Within PBE0-D3(BJ)//ωB97X-D3(BJ), the gas-phase silylation Rh(Me-amd)(CO)2 + SiH4 → Rh(SiH3)(CO)2 + HMe-amd (HMe-amd: N,N'-dimethylacetamidine, Me-amd: N,N'-dimethylacetamidinate) (remark: not checked against measurements; DFT didn't confirm the whole path; the saddle lies below the separated products; part of the path wasn't followed, so the barrier may be higher) is found to have a transition-state enthalpy at 298 K (relative to the separated reactants, singlet path) of 50.2 kJ/mol.

the gas-phase reaction between NbF₅ and GeH₂ yielding the insertion product Nb(GeH₂F)F₄ was studied in PW6B95-D3(BJ)//ωB97X-D3(BJ) (remark: the same calculation in ωB97M-V missed its lab check on activation energies), where its transition-state enthalpy at 298 K (relative to the separated reactants, singlet path, step 2 of 2) equals -72.1 kJ/mol.

the gas-phase oxidative addition Ru(cymene) + HF → RuH(cymene)F (cymene: p-cymene) was studied in PBE0-D3(BJ)//ωB97X-D3(BJ) (ωB97X-V for some structures) (remark: the same calculation in ωB97M-V missed its lab check on activation energies; one step's saddle wasn't found in DFT), where its transition-state enthalpy at 298 K (relative to the separated reactants, singlet path, step 2 of 2) equals 23.0 kJ/mol.

the gas-phase ligand exchange Ir(acac)(cod) + AlI3 → Ir(cod)I + Al(acac)I2 (acac: acetylacetonate, cod: 1,5-cyclooctadiene) was studied in PW6B95-D3(BJ)//ωB97X-D3(BJ) (remark: not checked against measurements), where its transition-state enthalpy at 298 K (relative to the separated reactants, singlet path, step 2 of 2) equals -134.6 kJ/mol.

the gas-phase reaction Ru(C2H5)Cp(CO)2 + Si(OH)(OSiH3)3 → Ru(OSi(OSiH3)3)Cp(CO)2 + C2H6 (second reactant: a molecular model of a lone silanol; surface modeled: silica) was studied in PW6B95-D3(BJ)//ωB97X-D3(BJ) (remark: not checked against measurements; a lower saddle may exist), where its transition-state enthalpy at 298 K (relative to the separated reactants, singlet path, step 1 of 2) equals 118.1 kJ/mol.

Within PBE0-D3(BJ)//ωB97X-D3(BJ), the gas-phase protolysis Rh(CH2CHCH2)(CO)2 + PH3 → Rh(PH2)(CO)2 + CH3CHCH2 (remark: the same calculation in ωB97M-V missed its lab check on activation energies) is found to have a transition-state enthalpy at 298 K (relative to the separated reactants, singlet path, step 1 of 2) of 37.6 kJ/mol.

RhF₆ + HCOOH → Rh(HCOO)F₅ + HF (gas-phase protonolysis) was studied in PBE0-D3(BJ)//ωB97X-D3(BJ) (remark: the same calculation in ωB97M-V missed its lab check on activation energies), where its transition-state enthalpy at 298 K (relative to the separated reactants, quartet path, step 1 of 3) equals 103.6 kJ/mol.

the gas-phase oxidative addition TaHCp2 + SiH4 → TaH2(SiH3)Cp2 was studied in PW6B95-D3(BJ)//ωB97X-D3(BJ) (remark: the same calculation in ωB97M-V missed its lab check on activation energies; one step's saddle wasn't found in DFT; strong spin-orbit coupling is left out), where its transition-state enthalpy at 298 K (relative to the separated reactants, triplet path, step 1 of 2) equals 71.1 kJ/mol.

Within r²SCAN-D4//ωB97X-D3(BJ), the gas-phase ligand exchange Co(Me-amd)2 + Al(CH3)3 → Co(Me-amd)(CH3) + Al(Me-amd)(CH3)2 (Me-amd: N,N'-dimethylacetamidinate) (remark: not checked against measurements) is found to have a transition-state enthalpy at 298 K (relative to the separated reactants, quartet path, step 1 of 2) of -103.1 kJ/mol.

Within CCSD(T)//ωB97X-D3(BJ), the gas-phase ligand exchange MoO2(CH3)Cl + Al(CH3)3 → MoO2(CH3)2 + Al(CH3)2Cl (remark: not checked against measurements; the saddle lies below the separated products; part of the path wasn't followed, so the barrier may be higher; its basis overbinds saddles with such heavy atoms, so the barrier is probably too low) is found to have a transition-state enthalpy at 298 K (relative to the separated reactants, singlet path) of -44.1 kJ/mol.

Within CCSD(T)//ωB97X-D3(BJ), gas-phase ligand exchange between IrCl(CO)₃ and Si₂H₆ to form IrH(CO)₃ and SiH₃SiH₂Cl (remark: not checked against measurements; its basis overbinds saddles with such heavy atoms, so the barrier is probably too low) is found to have a transition-state enthalpy at 298 K (relative to the separated reactants, singlet path, step 1 of 2) of 28.1 kJ/mol.

Within CCSD(T)//ωB97X-D3(BJ), the gas-phase insertion TiI4 + GeH2 → Ti(GeH2I)I3 (remark: the same calculation in ωB97M-V missed its lab check on activation energies; its basis overbinds saddles with such heavy atoms, so the barrier is probably too low) is found to have a transition-state enthalpy at 298 K (relative to the separated reactants, singlet path, step 2 of 2) of -113.6 kJ/mol.